DFT results

Hf5Sn3 in P6_3/mcm, (11-20) slab by r2SCAN meta-GGA => γ_surf 1.64 J/m²
BaPt5 in P6/mmm, (30-31) slab by r2SCAN meta-GGA => γ_surf 1.46 J/m²
Pt2Ga in Fm-3m, (1 1 0) slab by r2SCAN meta-GGA => γ_surf 1.63 J/m²
Sc3Hf3Ru8Bi2 in Pm-3m, (2 1 1) slab by DFT (PBEsol) => γ_surf 2.26 J/m²
La4O4TeS in P-3m1, (01-13) slab by r2SCAN meta-GGA => γ_surf 0.69 J/m²
Cd3BeTe4 in Pmn2_1, (1 2 0) slab by r²SCAN+rVV10 => γ_surf 0.37 J/m²
Al5As3S3 in I2_12_12_1, (1 0 1) slab by r²SCAN+rVV10 (remark: may be polar) => γ_surf 0.99 J/m²
TaNb2Bi in P4/nmm, (0 0 1) slab by r²SCAN+rVV10 => γ_surf 0.30 J/m²